Simulation summary

crystal, space group, theory, result
monoclinic Na3Tl3CrBr8, "C2/m, no. 12", r²SCAN+U+rVV10, "sizes of spin moments (with spin-orbit coupling, Cr) 3.61 μB; net spin moment (with spin-orbit coupling) 4.00 μB per formula unit"
trigonal BaCuTeO6, "P312, no. 149", r2SCAN, "sizes of spin moments (with spin-orbit coupling, Cu) 0.45 μB"